| compound | theory | energy relative to the initial configuration [eV] |
|---|---|---|
| Si: silicon with 1 C, 1 O and 2 Si added, structure e57003 | DFT (r2SCAN) | -1.29 |